| formula | space group | system | theory | remark | result |
|---|---|---|---|---|---|
| orthorhombic cesium telluride (Cs2Te3) | #36 | F substitutional on Te, site 8b at 0.25 0.33 0.85 | r²SCAN+rVV10 with HSE06 band edges | - | unpaired-electron count n_unp at a net charge of +1 0.00; unpaired-electron count n_unp at a net charge of 0 1; unpaired-electron count n_unp at a net charge of -1 0.00 |
| α-TiNBr | - | Ti interstitial | r²SCAN+rVV10 with HSE06 band edges | further charges may be stable | unpaired-electron count n_unp at a net charge of +4 0.00; unpaired-electron count n_unp at a net charge of +3 1 |
| tetragonal cesium lithium mercury telluride (CsLiHgTe2) | #119 | Te interstitial | r²SCAN+rVV10 with HSE06 band edges | - | unpaired-electron count n_unp at a net charge of +2 0.00; unpaired-electron count n_unp at a net charge of +1 1; unpaired-electron count n_unp at a net charge of 0 0.00 |
| monoclinic cadmium zinc sulfide (CdZn2S3) | #9 | Zn vacancy defect, site 4a at 0.0 0.25 0.5 | r²SCAN with HSE06 band edges | - | unpaired-electron count n_unp at a net charge of +2 0.00; unpaired-electron count n_unp at a net charge of 0 0.00; unpaired-electron count n_unp at a net charge of -1 1; unpaired-electron count n_unp at a net charge of -2 0.00 |
| rhombohedral CdAl4As4Se | #160 | As vacancy defect, site 3a at 0 0 0.05 | r²SCAN with HSE06 band edges | further charges may be stable | unpaired-electron count n_unp at a net charge of +3 0.00; unpaired-electron count n_unp at a net charge of +1 0.00; unpaired-electron count n_unp at a net charge of 0 1; unpaired-electron count n_unp at a net charge of -1 0.00 |
| chalcopyrite BeSiN2 | - | Be vacancy defect | r²SCAN with HSE06 band edges | - | unpaired-electron count n_unp at a net charge of -1 1; unpaired-electron count n_unp at a net charge of -2 0.00 |
| scheelite-type RbIO4 | - | Li in an interstitial position | r²SCAN with HSE06 band edges | further charges may be stable | unpaired-electron count n_unp at a net charge of +1 0.00; unpaired-electron count n_unp at a net charge of 0 1 |
| monoclinic Sr2ScSbO6 | #14 | Sr vacancy defect | r²SCAN with HSE06 band edges | - | unpaired-electron count n_unp at a net charge of -1 1; unpaired-electron count n_unp at a net charge of -2 0.00 |
| tetragonal barium titanium antimonide (Ba4TiSb4) | #137 | Ta substitutional on Ti | r²SCAN+rVV10 with HSE06 band edges | further charges may be stable | unpaired-electron count n_unp at a net charge of +1 0.00; unpaired-electron count n_unp at a net charge of 0 1 |
| rhombohedral magnesium sulfide (MgS) | #160 | S interstitial | r²SCAN with HSE06 band edges | - | unpaired-electron count n_unp at a net charge of +2 0.00; unpaired-electron count n_unp at a net charge of +1 1; unpaired-electron count n_unp at a net charge of 0 0.00; unpaired-electron count n_unp at a net charge of -2 0.00 |
| monoclinic Hf3O3N2 | #8 | S substitutional on N, site 2a at 0.62 0 0.69 | r²SCAN with HSE06 band edges | - | unpaired-electron count n_unp at a net charge of +1 0.00; unpaired-electron count n_unp at a net charge of -2 1 |
| LuTaO4 | I41/a | F on O's site | r²SCAN with HSE06 band edges | - | unpaired-electron count n_unp at a net charge of +1 0.00; unpaired-electron count n_unp at a net charge of 0 1; unpaired-electron count n_unp at a net charge of -1 0.00 |
| orthorhombic ordered Ba0.25Sr0.75O | #65 | Ba vacancy defect | r²SCAN with HSE06 band edges | further charges may be stable | unpaired-electron count n_unp at a net charge of -1 1; unpaired-electron count n_unp at a net charge of -2 0.00 |
| Fr2ZrW3O12 | C2 | Nb on W's site, site 2b at 0 0.48 0.5 | r²SCAN with HSE06 band edges | - | unpaired-electron count n_unp at a net charge of +3 0.00; unpaired-electron count n_unp at a net charge of +2 1; unpaired-electron count n_unp at a net charge of +1 0.00; unpaired-electron count n_unp at a net charge of -1 0.00 |
| triclinic Ba2P2TeO9 | #2 | Sb substitutional on Te | r²SCAN with HSE06 band edges | - | unpaired-electron count n_unp at a net charge of +1 0.00; unpaired-electron count n_unp at a net charge of 0 1; unpaired-electron count n_unp at a net charge of -1 0.00 |
| rhombohedral BiI3 | - | Li in an interstitial position | r²SCAN+rVV10 with HSE06 band edges | further charges may be stable | unpaired-electron count n_unp at a net charge of +1 0.00; unpaired-electron count n_unp at a net charge of 0 1 |
| monoclinic Nb2O2(Se2O5)(SeO3)2 | #7 | Ti substitutional on Nb, site 2a at 0.35 0.49 0.89 | r²SCAN with HSE06 band edges | - | unpaired-electron count n_unp at a net charge of +2 1; unpaired-electron count n_unp at a net charge of +1 0.00; unpaired-electron count n_unp at a net charge of -1 0.00 |
| sulvanite Cu3NbS4 | - | W substitutional on Nb | r²SCAN with HSE06 band edges | - | unpaired-electron count n_unp at a net charge of +1 0.00; unpaired-electron count n_unp at a net charge of 0 1; unpaired-electron count n_unp at a net charge of -1 2 |
| double perovskite Ca3WO6 | - | W vacancy defect | r²SCAN with HSE06 band edges | - | unpaired-electron count n_unp at a net charge of +4 2; unpaired-electron count n_unp at a net charge of +3 1; unpaired-electron count n_unp at a net charge of +2 0.00; unpaired-electron count n_unp at a net charge of 0 0.00; unpaired-electron count n_unp at a net charge of -1 1; unpaired-electron count n_unp at a net charge of -2 0.00 |
| monoclinic calcium vanadium oxide (Ca2V2O7) | #12 | Li substitutional on Ca | r²SCAN with HSE06 band edges | - | unpaired-electron count n_unp at a net charge of 0 1; unpaired-electron count n_unp at a net charge of -1 0.00 |
| rhombohedral indium fluoride (InF3) | #167 | Li in an interstitial position | r²SCAN with HSE06 band edges | further charges may be stable | unpaired-electron count n_unp at a net charge of +1 0.00; unpaired-electron count n_unp at a net charge of 0 1 |
| SrLaAgSe2S | Cmcm | Li on Sr's site | r²SCAN+rVV10 with HSE06 band edges | further charges may be stable | unpaired-electron count n_unp at a net charge of 0 1; unpaired-electron count n_unp at a net charge of -1 0.00 |
| tetragonal ordered Mg0.4Cd0.6Se | #119 | N substitutional on Se, site 4f at 0 0.5 0.65 | r²SCAN+rVV10 with HSE06 band edges | further charges may be stable | unpaired-electron count n_unp at a net charge of 0 1; unpaired-electron count n_unp at a net charge of -1 0.00 |
| monoclinic rubidium actinium bismuth sulfide (Rb3Ac2BiS6) | #12 | Sn substitutional on Bi | r²SCAN+rVV10 with HSE06 band edges | - | unpaired-electron count n_unp at a net charge of +1 0.00; unpaired-electron count n_unp at a net charge of 0 1; unpaired-electron count n_unp at a net charge of -1 0.00 |
| triclinic yttrium copper oxide (Y3CuO6) | #2 | Cu antisite on the Y site, site 2i at 0.39 0.47 0.73 | r²SCAN with HSE06 band edges | further charges may be stable | unpaired-electron count n_unp at a net charge of 0 0.00; unpaired-electron count n_unp at a net charge of -1 1 |
| Ca2BiVO6 | Cmc21 | Sn on Bi's site | r²SCAN with HSE06 band edges | - | unpaired-electron count n_unp at a net charge of +1 0.00; unpaired-electron count n_unp at a net charge of 0 1; unpaired-electron count n_unp at a net charge of -1 0.00 |
| tetragonal cadmium beryllium telluride (Cd3BeTe4) | #121 | In substitutional on Cd, site 4d at 0 0.5 0.25 | r²SCAN+rVV10 with HSE06 band edges | - | unpaired-electron count n_unp at a net charge of +1 0.00; unpaired-electron count n_unp at a net charge of 0 1; unpaired-electron count n_unp at a net charge of -1 0.00 |
| Au(SeO3)Cl | P-1 | S on O's site, site 2i at 0.09 0.0 0.68 | r²SCAN+rVV10 with HSE06 band edges | - | unpaired-electron count n_unp at a net charge of +2 0.00; unpaired-electron count n_unp at a net charge of +1 1; unpaired-electron count n_unp at a net charge of 0 0.00 |
| monoclinic yttrium aluminum nitride (YAl7N8) | #8 | C substitutional on N, site 2a at 0.7 0 0.01 | r²SCAN with HSE06 band edges | further charges may be stable | unpaired-electron count n_unp at a net charge of +3 0.00; unpaired-electron count n_unp at a net charge of +1 0.00; unpaired-electron count n_unp at a net charge of 0 1; unpaired-electron count n_unp at a net charge of -1 0.00 |
| α-KHF2 | I4/mcm | Ba on K's site | r²SCAN with HSE06 band edges | further charges may be stable | unpaired-electron count n_unp at a net charge of +1 0.00; unpaired-electron count n_unp at a net charge of 0 1 |
| monoclinic Sb2Se3 | #12 | Sb interstitial | r²SCAN+rVV10 with HSE06 band edges | further charges may be stable | unpaired-electron count n_unp at a net charge of +3 0.00; unpaired-electron count n_unp at a net charge of +2 1 |
| triclinic Lu2Ge2O7 | #2 | Ge vacancy defect, site 2i at 0.3 0.33 0.73 | r²SCAN with HSE06 band edges | further charges may be stable | unpaired-electron count n_unp at a net charge of -4 0.00 |